Calculated properties

compound  symmetry  method  volume [Å³ per atom]
tetragonal NaCs2SbSe4  I-42m  LDA+SOC  32.1
trigonal AlGeP  P3m1  PBEsol0  21.0